| crystal | case | functional | remark | result |
|---|---|---|---|---|
| non-crystalline In–Ga–Zn oxide with [In]:[Ga]:[Zn] = 1:3:6 | Zn atom (bonded to 4 O; 3.34 Å from the defect) at an O vacancy with one H 3.6 Å away (charge -1; as H on metal; the missing O was bonded to 4 Zn; the metals nearest to the vacant site are Zn at 1.6 Å, In at 1.6 Å, Zn at 1.9 Å, Zn at 3.3 Å and Zn at 3.5 Å) | HSE06 on r2SCAN geometries | such values missed their lab check; a learned potential made the glass; metals trap two of the electrons, and in HSE06 such forms are almost never as stable as charge +1 | quadrupole coupling C_Q of ⁶⁷Zn 29.0 MHz |
| amorphous Ga-Zn oxide (Ga:Zn = 1:5) | Zn atom (bonded to 4 O; 3.22 Å from the defect) at an O vacancy holding one H (charge -1; as H on metal; the missing O was bonded to 4 Zn; nearest metals Zn at 1.6 Å, Zn at 1.8 Å, Zn at 1.8 Å, Zn at 2.5 Å and Zn at 3.4 Å) | HSE06 on r2SCAN geometries | such values missed their lab check; a learned potential made the glass; metals trap two of the electrons, and in HSE06 such forms are almost never as stable as charge +1 | quadrupole coupling C_Q of ⁶⁷Zn -19.7 MHz |
| non-crystalline In–Ga–Zn oxide with [In]:[Ga]:[Zn] = 3:1:1 | Zn atom (neighbours O at 1.94, 1.97, 2.05 and 2.49 Å; H at 1.73 Å; nearest metal Ga at 2.87 Å; 1.73 Å from the defect) at an O vacancy holding two H (charge 0; as two H on metals; the missing O was bonded to 2 In and 1 Ga; nearest metals In at 1.8 Å, Ga at 2.0 Å, In at 2.9 Å, Zn at 3.1 Å and In at 3.3 Å) | HSE06 on r2SCAN geometries | such values missed their lab check; a learned potential made the glass; includes a lasting rearrangement of the glass | quadrupole coupling C_Q of ⁶⁷Zn 11.4 MHz; field-gradient asymmetry η 0.35 |
| low-density amorphous InGaZnO4 (5.24 g/cm³) | Zn atom (bonded to 4 O; 2.16 Å from the defect) at an O vacancy with one H 4.2 Å away (charge -1; as H on metal; the missing O was bonded to 2 In and 1 Zn; the metals nearest to the vacant site are In at 1.6 Å, In at 1.8 Å, Zn at 2.2 Å, Zn at 2.6 Å and In at 3.4 Å) | LAK on r2SCAN geometries | such values missed their lab check; a learned potential made the glass; metals trap two of the electrons, and in HSE06 such forms are almost never as stable as charge +1; the sign means little, as η is near 1 | quadrupole coupling C_Q of ⁶⁷Zn -19.9 MHz |
| Ga-Zn-O in the amorphous phase (Ga:Zn at. ratio 1:1) | Zn atom (bonded to 4 O; 3.53 Å from the defect) at interstitial H (charge -1; as a hydroxyl; nearest metals Zn at 2.4 Å, Ga at 2.5 Å, Ga at 2.6 Å, Zn at 2.6 Å and Ga at 2.9 Å) | r2SCAN meta-GGA | such values missed their lab check; a learned potential made the glass; metals trap two of the electrons | quadrupole coupling C_Q of ⁶⁷Zn 24.4 MHz; field-gradient asymmetry η 0.08 |
| amorphous In-Zn oxide (In:Zn = 1:1) | Zn atom (with a share of the trapped electrons; neighbours O at 1.95, 1.98 and 2.05 Å; nearest metal In at 2.64 Å; 1.61 Å from the defect) at an O vacancy (charge 0; the missing O was bonded to 3 In and 1 Zn; nearest metals Zn at 1.6 Å, In at 2.0 Å, In at 2.0 Å, In at 2.9 Å and In at 3.1 Å) | HSE06 on r2SCAN geometries | such values missed their lab check; a learned potential made the glass | quadrupole coupling C_Q of ⁶⁷Zn 11.3 MHz; field-gradient asymmetry η 0.58 |
| Ga-Zn-O in the amorphous phase (Ga:Zn at. ratio 1:2) | Zn atom (bonded to 4 O; 3.94 Å from the defect) at interstitial H (charge -1; as H on metal; nearest metals Zn at 1.7 Å, Zn at 1.8 Å, Zn at 1.9 Å, Zn at 2.6 Å and Zn at 3.3 Å) | LAK on r2SCAN geometries | such values missed their lab check; a learned potential made the glass; usually not the lowest form at this charge | quadrupole coupling C_Q of ⁶⁷Zn 27.0 MHz |
| non-crystalline In–Ga–Zn oxide with [In]:[Ga]:[Zn] = 2:1:3 | Zn atom (bonded to 4 O; 3.76 Å from the defect) at an O vacancy holding one H (charge -1; as H on metal; the missing O was bonded to 3 In; nearest metals In at 2.1 Å, In at 2.6 Å, In at 2.6 Å, Ga at 2.6 Å and Ga at 3.1 Å) | LAK on r2SCAN geometries | such values missed their lab check; a learned potential made the glass; the structure isn't a minimum in HSE06; it may ionize in a larger cell; metals trap two of the electrons, and in HSE06 such forms are almost never as stable as charge +1 | quadrupole coupling C_Q of ⁶⁷Zn 15.1 MHz |
| non-crystalline In–Ga–Zn oxide with [In]:[Ga]:[Zn] = 1:1:4 | Zn atom (bonded to 4 O; 2.39 Å from the defect) at interstitial H (charge -1; as a hydroxyl; nearest metals Zn at 2.4 Å, Ga at 2.6 Å, Zn at 2.6 Å, Ga at 2.7 Å and Zn at 2.8 Å) | r2SCAN meta-GGA | such values missed their lab check; a learned potential made the glass; the structure isn't a minimum in HSE06; it may ionize in a larger cell; metals trap two of the electrons, and in HSE06 such forms are almost never as stable as charge +1; includes a lasting rearrangement of the glass | quadrupole coupling C_Q of ⁶⁷Zn 15.6 MHz; field-gradient asymmetry η 0.87 |
| In-Zn-O in the amorphous phase (In:Zn at. ratio 1:3) | Zn atom (neighbours O at 2.01, 2.06, 2.10 and 2.25 Å; H at 1.63 Å; nearest metal Zn at 3.14 Å; 1.63 Å from the defect) at an O vacancy with one H 2.1 Å away (charge -1; as H on metal; the missing O was bonded to 2 In and 2 Zn; the metals nearest to the vacant site are Zn at 1.7 Å, In at 2.0 Å, Zn at 2.3 Å, In at 2.6 Å and Zn at 2.6 Å) | HSE06 on r2SCAN geometries | such values missed their lab check; a learned potential made the glass; it may ionize in a larger cell; metals trap two of the electrons, and in HSE06 such forms are almost never as stable as charge +1 | quadrupole coupling C_Q of ⁶⁷Zn -25.4 MHz; field-gradient asymmetry η 0.44 |
| Ga-Zn-O in the amorphous phase (Ga:Zn at. ratio 2:1) | Zn atom (bonded to 4 O and 1 H; to 5 O without the defect; 1.92 Å from the defect) at an O vacancy holding two H (charge +2; as one H on metal and a hydroxyl; the missing O was bonded to 2 Ga and 1 Zn; nearest metals Ga at 1.7 Å, Zn at 2.0 Å, Ga at 2.5 Å, Zn at 2.9 Å and Ga at 3.1 Å) | r2SCAN meta-GGA | such values missed their lab check; a learned potential made the glass; includes a lasting rearrangement of the glass | quadrupole coupling C_Q of ⁶⁷Zn 22.3 MHz; field-gradient asymmetry η 0.55 |
| non-crystalline In–Ga–Zn oxide with [In]:[Ga]:[Zn] = 1:4:1 | Zn atom (bonded to 4 O at 1.91 to 2.15 Å), pristine, quenched model 8 | r2SCAN meta-GGA | such values missed their lab check; a learned potential made the glass | quadrupole coupling C_Q of ⁶⁷Zn 34.8 MHz; field-gradient asymmetry η 0.47 |
| non-crystalline In–Ga–Zn oxide with [In]:[Ga]:[Zn] = 2:1:2 | Zn atom (bonded to 4 O at 1.95 to 2.12 Å), pristine, quenched model 5 | r2SCAN meta-GGA | such values missed their lab check; a learned potential made the glass | quadrupole coupling C_Q of ⁶⁷Zn 19.5 MHz; field-gradient asymmetry η 0.48 |
| non-crystalline In–Ga–Zn oxide with [In]:[Ga]:[Zn] = 2:1:1 | Zn atom (bonded to 4 O; 3.18 Å from the defect) at an O vacancy with one H 2.6 Å away (charge -1; as H on metal; the missing O was bonded to 2 In and 2 Zn; the metals nearest to the vacant site are Zn at 1.6 Å, In at 1.9 Å, In at 2.1 Å, Zn at 2.5 Å and Zn at 3.5 Å) | HSE06 on r2SCAN geometries | such values missed their lab check; a learned potential made the glass; metals trap two of the electrons, and in HSE06 such forms are almost never as stable as charge +1; the sign means little, as η is near 1 | quadrupole coupling C_Q of ⁶⁷Zn -21.0 MHz |
| amorphous In-Ga-Zn oxide (In:Ga:Zn = 5:1:3) | Zn atom (bonded to 4 O; 2.81 Å from the defect) at interstitial H (charge -1; as a hydroxyl; nearest metals Zn at 2.5 Å, Zn at 2.8 Å, In at 2.8 Å, In at 2.8 Å and Zn at 2.8 Å) | LAK on r2SCAN geometries | such values missed their lab check; a learned potential made the glass; it may ionize in a larger cell; metals trap two of the electrons, and in HSE06 such forms are almost never as stable as charge +1; includes a lasting rearrangement of the glass | quadrupole coupling C_Q of ⁶⁷Zn 22.7 MHz |
| non-crystalline In–Ga–Zn oxide with [In]:[Ga]:[Zn] = 2:3:1 | Zn atom (with a share of the trapped electrons; neighbours O at 2.00, 2.01 and 2.13 Å; nearest metal Ga at 2.45 Å; 1.63 Å from the defect) at an O vacancy (charge 0; the missing O was bonded to 2 In, 1 Ga and 1 Zn; nearest metals Zn at 1.6 Å, Ga at 1.7 Å, In at 2.4 Å, In at 2.6 Å and In at 3.5 Å) | HSE06 on r2SCAN geometries | such values missed their lab check; a learned potential made the glass | quadrupole coupling C_Q of ⁶⁷Zn 23.4 MHz; field-gradient asymmetry η 0.60 |